Calculated properties

Crystal  Space group  System  Functional  Remark  Result
Cs4ZnP2  R-3m, #166  -  mBJ  -  reciprocal of the direction-averaged inverse hole effective mass 1.676 m_0
Hf2VSSe5  P3m1, #156  -  rVV10  -  C13 15.53 GPa; C33 43.36 GPa; C44 12.21 GPa; maximum local spin moment 1.284 μ_B; Hill-averaged Poisson ratio 0.259
GdAgGa2Al  I-4m2  -  PET-OMat-S (machine-learned potential)  without LO-TO splitting  highest phonon wavenumber at q = 0 (without LO–TO splitting) 253 cm⁻¹
CdGaAlSe3Te  P1, #1  lattice fixed to that of CdInAlSe3Te  r2SCAN  -  lowest Γ-point phonon frequency excluding acoustic modes (imaginary reported as negative) 58.39 cm⁻¹; ⟨ε∞⟩ 6.345; static refractive index n(0) averaged over directions 2.519
CuGeAsS  R3m, #160  -  vdW-DF-cx  -  V/N 20.5 Å³/atom
GaAlS3  R32, #155  -  r2SCAN0  -  calculated Eg (direct) 3.548 eV
InGaAl2N4  Cm  -  PET-OMAD-S (machine-learned potential)  -  formation energy per atom -0.83 eV per atom
Li2HgSiS3Te  Cm, #8  -  mBEEF  -  formation energy per atom -0.87 eV per atom
BaCdGa  P63/mmc, #194  lattice fixed to that of BaCdSn  PBEsol  without LO-TO splitting  highest phonon wavenumber at q = 0 (without LO–TO splitting) 125 cm⁻¹
Ti3VW2Rh3Ga3  Imm2, #44  -  MACE-MPA-0 (machine-learned potential)  not the ground state  formation energy per atom -0.32 eV per atom
MgOF  C2/m, #12  -  RPA@r2SCAN  -  formation energy per atom -2.79 eV per atom
Sc4RuIr3  I4/mmm  -  HSE06  -  calculated electronic band gap 0.00 eV
W2SiGe  Pmmm  -  HSE06  -  lowest Γ-point phonon frequency excluding acoustic modes (imaginary reported as negative) -123.6 cm⁻¹
GaAl2Sb3  P3m1, #156  at a pressure of 2 GPa  PBEsol  -  lowest Γ-point phonon frequency excluding acoustic modes (imaginary reported as negative) 40.55 cm⁻¹; lattice thermal conductivity (κxx + κyy + κzz)/3 at 300 K 29.21 W/mK; κL perpendicular to c at 300 K 30.16 W/mK; c-axis lattice thermal conductivity at 300 K 27.31 W/mK; mean κ_lat of the monoisotopic crystal at T = 300 K 29.79 W/mK
CsPSSe2  Immm, #71  [100] axis strained uniaxially by +1.6%  PBEsol  without LO-TO splitting  highest phonon wavenumber at q = 0 (without LO–TO splitting) 508 cm⁻¹
ZnHfO3  R3c, #161  -  HSE06+BSE  -  refractive index at λ = 589 nm from the Bethe–Salpeter equation 2.094
CuAuSn  I4/mmm, #139  [110] axis strained uniaxially by +1.5%  PBEsol  -  average DOS within approximately ±0.2 eV of the Fermi level 0.295 states/eV per atom; strain energy 1.053 meV atom⁻¹; uniaxial normal stress (compression negative) 1.089 GPa
PbSi2CGe2  Imm2  on the lattice of SnSi2CGe2  PBEsol  without LO-TO splitting  highest phonon wavenumber at q = 0 (without LO–TO splitting) 531 cm⁻¹
Mo2Ru3Al  Cmmm, #65  lattice fixed to that of Nb2Ru3Al  r2SCAN  -  average nearest-neighbour interatomic distance 2.633 Å; average distance from the Mo site to its 14 nearest neighbors 2.879 Å
La2InGa3Al4  Amm2  -0.8% uniaxial strain along [001]  HSE06  -  calculated electronic band gap 0.00 eV
TiCr2  Fd-3m, #227  +3% (001) biaxial strain  HSEsol  without LO-TO splitting  highest phonon wavenumber at q = 0 (without LO–TO splitting) 403 cm⁻¹
Sr4Cd4SiGe3  I4mm  -  r2SCAN+SOC  -  formation energy per atom -0.50 eV per atom
ordered CdS0.5Se0.25Te0.25  R3m, #160  [1-100] axis strained uniaxially by +0.75%  PBEsol  -  V/N 27.8 Å³/atom
CoAsS4  C2/m, #12  -  HSE06  -  calculated Eg (direct) 1.145 eV; reciprocal of the direction-averaged inverse hole effective mass 0.702 m_0